Simulation summary

GeO2/Ge(001) interface, O atom (bonded to 2 Ge at 1.75 to 1.87 Å with an angle of 106°; 2.2 Å from the defect's centre; 2.0 Å into the amorphous GeO2 from the interface) at interstitial H (charge -1; 0.1 Å into the amorphous GeO2 from the interface) in a stack | r2SCAN ΔSCF on HSE06 geometries (remark: atoms' shifts narrowly missed their lab check; one small model of the interface; includes a wider rearrangement of the stack; atoms move off their sites) | O 1s binding energy shift relative to the average inside the defect-free amorphous GeO2: -1.77 eV
SiH2I adsorbed on Co/Si-terminated CoSi(100) precovered with 5.1 I per nm², 1.17 nm² cell | rev-vdW-DF2 (remark: the search may have missed a lower arrangement of the layer) | net QTAIM charge on the adsorbate: 0.05 e | adsorption-induced work function change: -0.14 eV | harmonic ν_max of the adsorbate: 2094 cm⁻¹
reaction Rh(CH2CHCHCH2)(Cp)* → Rh(CH2CHCHCH2)* + (Cp)* on Rh(111) precovered with 7.6 CO per nm², supercell area of 1.57 nm² | harmonic transition-state theory on r2SCAN+rVV10//rev-vdW-DF2 (remark: the same calculation in rev-vdW-DF2 missed its lab check on clean surfaces' barriers; an adsorbate's ring lies on the surface, and has nearly left its metal; the slab's lower magnetic state isn't used; may be too fast, as any rise to the separated fragments isn't counted) | log10 k_fwd (s⁻¹) at 200 °C: 11.9 | log10 k_fwd (s⁻¹) at 300 °C: 12.1 | log10 k_fwd (s⁻¹) at 400 °C: 12.2
bare TiC(100), ordered monolayer of the thiol C18H38S (R-SH → RS* + ½ H2, R = octadecyl), 4.29 molecules per nm², 2 per cell | rev-vdW-DF2 (remark: this kind of calculation missed its lab check; such changes were mostly too negative) | Φ_coated − Φ_uncoated: -1.88 eV